Computed values

At the HSE06 ΔSCF on r²SCAN+rVV10 geometries level, a surface Hf atom (bonded to 6 O, and to N of the adsorbate; 1.8 Å below the adsorbate-free surface's top heavy atom; one of 2 alike) beside the adsorbed product of the step O-Hf(NEtMe)3* + O3 → O-Hf(NEtMe)2(NMeCHMe-OOOH)* (earlier: Hf(NEtMe)4 binds at O-H and loses NEtMe as HNEtMe) on hydroxylated (-111) surface of monoclinic HfO<sub>2</sub> with 2.3 terminal and 2.3 bridging OH groups per nm² (coverage 0.76 per nm²) (remark: its lab check passed, but had no case like this; its calibration, in a metal, may not carry over; the product may have lower forms; less sure for a transition metal in a compound) shows a binding energy E<sub>b</sub> of the hafnium 4f7/2 level with respect to the vacuum level of the surface without adsorbates (calibrated to one measured line) of 21.35 eV.